Simulation summary

At the PET-MAD-S 1.6 (machine-learned potential) level, monoclinic indium gallium aluminum phosphide In<sub>2</sub>Ga<sub>3</sub>AlP<sub>6</sub> (Cm, no. 8) (-0.8% biaxial strain in the (100) plane) shows a strain energy E<sub>s</sub> of 1.332 meV/atom and an average in-plane stress (tensile positive) of -1.240 GPa.
According to r2SCAN, C15 Zn<sub>2</sub>Zr (Fd-3m, no. 227) has an electronic DOS in a window of about ±0.2 eV centered on the Fermi energy of 1.222 states/eV per atom, a Voigt–Reuss–Hill shear modulus of 58.83 GPa, a modulus of elasticity (Hill average) of 150.5 GPa, a C<sub>11</sub> of 191.8 GPa, a C<sub>12</sub> of 74.52 GPa and a C<sub>44</sub> of 58.94 GPa.
At the PBE level, rhombohedral SiGe (R3m, no. 160) (+1% biaxial strain in the (11-20) plane) shows an average volume per atom of 22.5 Å³ per atom.
At the CHGNet 0.3.0 (machine-learned potential) level, hexagonal RhCu intermetallic (P-6m2, no. 187) (+1% biaxial strain in the (0001) plane) shows a strain energy E<sub>s</sub> of 2.251 meV/atom and an average in-plane stress (tensile positive) of 2.515 GPa.
At the LDA level, monoclinic cadmium chromium silicide CdCrSi (C2, no. 5) shows an electronic DOS in a window of about ±0.2 eV centered on the Fermi energy of 0.743 states/eV per atom and a largest on-site spin moment of 0.000 μB.
Measurements on C (Fd-3m) find a smallest direct gap of 7.3 eV (diamond, 298 K). According to PBE0@PBE, C (Fd-3m) has a calculated minimum vertical band gap of 7.632 eV.
At the PET-OMAD-S (machine-learned potential) level, rhombohedral CdSnSeTe (R3m, no. 160) shows a bulk modulus B<sub>0</sub> of 52 GPa.
At the HSE06@PBE level, orthorhombic lithium indium hafnium oxide LiInHf<sub>2</sub>O<sub>6</sub> (Pmm2, no. 25) shows a calculated electronic band gap of 3.67 eV.
According to r2SCAN, a 2D form of BiSbCl<sub>6</sub> has a calculated minimum vertical band gap of 3.244 eV.
According to WC, orthorhombic magnesium hafnium oxide MgHf<sub>2</sub>O<sub>5</sub> (Cmcm, no. 63) (remark: doubtful) has a hole conductivity effective mass (directional harmonic mean) of 1.006 m0.
At the PET-OMat-S (machine-learned potential) level, trigonal Ir<sub>2</sub>Ag<sub>3</sub>Cu<sub>11</sub> intermetallic (P3m1, no. 156) shows a Voigt–Reuss–Hill shear modulus of 50.14 GPa, a modulus of elasticity (Hill average) of 135.2 GPa, a C<sub>11</sub> of 240.2 GPa, a C<sub>12</sub> of 130.2 GPa, a C<sub>13</sub> of 94.62 GPa and a C<sub>33</sub> of 225.2 GPa.
According to PBEsol, triclinic GeSnSi<sub>4</sub>N<sub>8</sub> (P1, no. 1) (+1.2% uniaxial strain along [100]) has an average volume per atom of 10.8 Å³ per atom.
At the GFN1-xTB (tight binding) level, hexagonal tungsten molybdenum sulfide WMo<sub>3</sub>S<sub>8</sub> (P-6m2, no. 187) (+0.75% uniaxial strain along [11-20]) shows a hole conductivity effective mass (directional harmonic mean) of 0.999 m0.
At the PBEsol level, triclinic In<sub>6</sub>P<sub>3</sub>As<sub>2</sub>Sb (P1, no. 1) (remark: doubtful: it relaxed to a cell whose proportions differ from the given one's by over 8%) shows a calculated electronic band gap of 0.00 eV.
According to MACE-MPA-0 (machine-learned potential), tetragonal cadmium mercury sulfide CdHgS<sub>2</sub> (P-4m2, no. 115) (-1% uniaxial strain along [110]) has a strain energy E<sub>s</sub> of 0.170 meV/atom and an axial stress under uniaxial loading (tensile positive) of -0.200 GPa.
At the PBE level, CdZnTe2 (P3m1) (-3% uniaxial strain along [11-20]) shows an average transverse strain of 0.859 %.